Calculated properties

DFT-LDA run on Sc8As4S3 in C2/m (remark: doubtful: it includes the strain energy of another functional's geometry) finished: enthalpy of formation = -1.61 eV atom⁻¹